Calculated properties

| Compound | Case | Functional | E_f [eV] |
|---|---|---|---|
| rosiaite-type SrSb2O6 | neutral Sb_i defect, 27-atom cell, from the pure elements | PBEsol+D3 | 3.08 |